Calculated properties

Y2ScRu (Pnma) by r2SCAN => shear modulus 31.2 GPa, Young's modulus 81.0 GPa, Poisson ratio 0.30, density 5.36 g/cm³, hydrostatic bulk modulus 66.1 GPa, universal anisotropy index 0.12